Computed values

Calculations on CuZnGaS3 (P21) with r²SCAN yield a density of 4.31 g/cc, a formation energy with respect to competing phases of 8 meV per atom and a cohesive energy per atom of 3.64 eV per atom.

With r²SCAN, we obtain for TaNbN2 (P-6m2) a density of 11.58 g/cc, a formation energy with respect to competing phases of 16 meV per atom, a cohesive energy per atom of 7.33 eV per atom and a Fermi-level density of states of 0.04 per eV per atom.